First-principles data

Compound  Symmetry  Case  experimental value  Functional  Calculated bandgap [eV]
CaF2  Fm-3m  -  band gap 11.8 eV  PW91  7.23
RuCoSi2  P4/mmm  (110) surface, 8.2 Å film  -  WC  0.00